Calculated properties

1. NaAgClBr (R3m), +1% biaxial strain in the (0001) plane: PBE+D3 average volume per atom 24.0 Å³ per atom
2. ZrTi2MoSi8 (C222), -3.6% uniaxial strain along [001]: PBE average volume per atom 14.3 Å³ per atom
3. MoPb2 intermetallic (P6422, no. 181), [1-100] axis strained uniaxially by -1.5%: PBEsol average volume per atom 21.3 Å³ per atom
4. Pb2HfSnO6 (P4mm), -0.5% biaxial strain in the (001) plane: PBEsol average volume per atom 13.8 Å³ per atom
5. MoSiC2 (P63mc): PBEsol average volume per atom 11.5 Å³ per atom
6. chromium titanium zirconium nitride CrTi3ZrN5 (I4mm, no. 107): PET-OMat-S (machine-learned potential) average volume per atom 10.1 Å³ per atom
7. barium zirconium titanium oxide Ba3ZrTi2O9 (Pmm2, no. 25), [010] axis strained uniaxially by -2.4%: PBEsol average volume per atom 13.3 Å³ per atom
8. FeCoNi intermetallic (I4mm, no. 107), (100) biaxial strain, ε = +2%: EAM (force field) average volume per atom 11.5 Å³ per atom